Computed values

PBE+D3(BJ) predicts that a freestanding sheet of GaInSeTe (P3m1) (3-layer slab) has a cleavage energy E_cl of 0.43 J/m2.
GGA-PBEsol predicts that Ta₂W(010) surface (Fmmm) (t_film = 9.2 Å) has a surface energy per unit area of 2.85 J/m2.
PBE+D3(BJ) gives WTiNaO₄ (P3m1) a volume of 10.8 Å³/atom.
GGA-PBE predicts that ordered InP₀.₄As₀.₆(112̄0) surface (R3m) (t_film = 4.3 Å) has an ionisation energy of 5.21 eV.
SevenNet-0 (machine-learned potential) predicts that the V_{Zn} (q = 0) defect in ordered Mg₀.₅Zn₀.₅O (R3̄m) (28-atom supercell, referenced to the pure elements) has a defect formation enthalpy ΔH_f of 4.07 eV.
GGA-PBEsol predicts that Se substituting for F in rutile MnF2 (P42/mnm) (1 in 16) has a lattice constant a of 4.910 Å, a unit-cell edge length c of 3.302 Å and an average nearest-neighbor distance at the 3-coordinate dopant site of 2.367 Å.
PET-MAD-S 1.6 (machine-learned potential) gives the (010) surface of WIrO4 (Cmmm) (13.5 Å film) a surface energy per unit area of 0.97 J/m2.
GGA-PBE gives MnP-type palladium monosilicide(100) surface (t_film = 8.3 Å) an E_vac − E_F of 4.74 eV.
GGA-PBE gives a (0001) film of Mn3Ir (about 8 Å thick, with Al for the outermost Mn) an E_vac − E_F of 4.60 eV.
GGA-PBE gives TiTaSi2 (Immm) a N(E) within ~0.2 eV of E_F of 0.477 states/eV per atom.
PBE+D3(BJ) predicts that a sheet of Mo3SSe4Te (Cm) (1 layer) has a cleavage energy E_cl of 0.55 J/m2.
GGA-PBEsol predicts that the (010) surface of Cd2HgSTe2 (Imm2) (6.7 Å film) has a surface energy per unit area of 0.27 J/m2.